Calculated properties

According to PBEsol, a (10-10)-oriented CdCo2F6 surface (space group No. 162) (13.4-Å-thick slab) has a net spin moment of 0.67 μB/atom.

At the r²SCAN+rVV10 level, Ni3Co (space group No. 194) shows a net spin moment of 1.04 μB/atom. Measurements on Ni3Co (Fm-3m) find a saturation moment per atom of 0.9 μB (extrapolated to 0 K and infinite field, magnetic induction).

At the r2SCAN level, a (1 1 0)-oriented Ir2Co3 surface (space group No. 139) (5.6-Å-thick slab) shows a net spin moment of 1.42 μB/atom.

According to r2SCAN, a (0001)-oriented Mn2Ga2Si surface (space group No. 164) (14.9-Å-thick slab) has a net spin moment of 1.02 μB/atom.

According to LDA, a (1 1 0)-oriented VNi2Al surface (space group No. 123) (3.7-Å-thick slab) has a net spin moment of 0.18 μB/atom.

According to r2SCAN, a (1 1 0)-oriented RuCoGa2 surface (space group No. 225) (6.2-Å-thick slab) (remark: doubtful) has a net spin moment of 0.32 μB/atom.

According to HSE12s, the (10-10) surface of Rb2LiTiCl6 (space group P-3m1) (12.1 Å film) has a net spin moment of 0.10 μB/atom.

According to HSE06, a (1 1 0)-oriented Fe3Co3Pt2Ni2 surface (space group No. 99) (7.9-Å-thick slab) has a net spin moment of 1.78 μB/atom.

According to N12-SX, a (1 1 0)-oriented Cs2CrF6 surface (space group No. 225) (9.4-Å-thick slab) has a net spin moment of 0.22 μB/atom.

According to LDA (VWN), Sr2CaRuO6 (space group No. 225) (remark: not the ground state) has a net spin moment of 0.11 μB/atom.

According to HSE06, a (1 0 0)-oriented InNiO3 surface (space group No. 62) (10.6-Å-thick slab) has a net spin moment of 0.20 μB/atom.

According to r2SCAN, MnGaIn (space group No. 38) has a net spin moment of 1.06 μB/atom.

At the PBEsol+U level, ScInCrF6 (space group C2) shows a net spin moment of 0.44 μB/atom.

At the PBEsol level, Ir3Co4 (space group No. 160) shows a net spin moment of 0.94 μB/atom.

At the r2SCAN level, a (1 1 0)-oriented Eu2RuH6 surface (space group No. 225) (7.8-Å-thick slab) shows a net spin moment of 1.56 μB/atom.

At the LDA level, a (100) film of KMnF3 (about 9 Å thick, with Cl for the outermost F) shows a net spin moment of 1.00 μB/atom.